Computed values

RuAl (#221), dissolved Ag, rich limits set by the pure elements or spontaneous vacancies, ignoring other compounds by PBEsol on r²SCAN geometries (remark: the same calculation in r2SCAN missed its lab check; this route is in doubt) -> activation energy for Ru-vacancy-mediated diffusion at equilibrium under Ru-rich conditions, referenced to the most stable site 4.07 eV, equilibrium activation energy Q for diffusion via Al vacancies in the Ru-rich limit, measured from its lowest-energy site 7.21 eV, equilibrium activation energy Q for diffusion via Ru vacancies in the Al-rich limit, measured from its lowest-energy site 2.82 eV, activation energy for Al-vacancy-mediated diffusion at equilibrium under Al-rich conditions, referenced to the most stable site 10.96 eV